We ran PBEsol on a Ga-for-Zn substitution (Ga_Zn) (site 1 of 2) in ordered Mg0.2Zn0.8 in C2/m, #12 (1 in 24) (remark: doubtful) and found that its mean density of states in a window of roughly ±0.4 eV centred on E_F is 0.299 states/eV per atom.
We ran r2SCAN on neutral Al on the Ca site (Al_Ca) in CaAgAl6 in P4/mmm, #123 (32-atom cell) and found that its mean density of states in a window of roughly ±0.4 eV centred on E_F is 0.254 states/eV per atom.